DFT results

compound, symmetry, system, theory, remark, result
TiIrO₃, R3c, -, SevenNet-l3i5 (machine-learned potential), -, average volume per atom 10.8 Å³ per atom
RbInClBr, P4mm, -, r2SCAN, -, calculated smallest direct gap 3.295 eV
TaSiCSn, Pmm2, -1.5% strain applied along the [001] axis, PBEsol, doubtful, Fermi-surface average of vF 2.933 10⁵ m/s
ordered GeZr₀.₅Ti₀.₅O₃, I4mm, -, SCAN, -, hole effective mass (harmonic mean over directions) 0.681 m_e
MoPt2-type VNi₂, -, +1% strain applied along the [100] axis, PET-OMAD-S (machine-learned potential), without LO-TO splitting, highest optical phonon frequency at Γ 277 cm⁻¹
W₂Re, Fmmm, -1% (001) biaxial strain, PBEsol, -, cell parameter a 3.095 angstrom; length of lattice vector b 4.395 angstrom; c lattice constant 13.40 angstrom; mass density 20.19 g/cm^3; average nearest-neighbor distance 2.688 angstrom; shortest Re–neighbor distance in the first coordination shell 2.688 angstrom
TaWMo₂Si₈, Cmm2, at 6 gigapascals, PBEsol, -, average volume per atom 13.3 Å³ per atom
WTiRu₂O₈, P2/m, -, PBEsol, -, cell parameter a 4.748 angstrom; length of lattice vector b 2.828 angstrom; c lattice constant 9.464 angstrom; mass density 7.340 g/cm^3; average nearest-neighbor distance 1.940 angstrom; β angle of the conventional unit cell 90.54 °
NbMoSe₄, -, two-dimensional crystal, r2SCAN, -, electronic density of states near the Fermi level (within about 0.2 eV) 0.515 states/eV per atom
AuNiPdSb, P3m1, -, PBEsol, -, average volume per atom 18.4 Å³ per atom
Mg₂PdZn, P4/mmm, +1% strain applied along the [001] axis, PET-OMat-S (machine-learned potential), without LO-TO splitting, highest optical phonon frequency at Γ 271 cm⁻¹
ordered Ge₀.₃₇₅Si₀.₆₂₅, Amm2, -, GFN1-xTB (tight binding), -, average volume per atom 22.8 Å³ per atom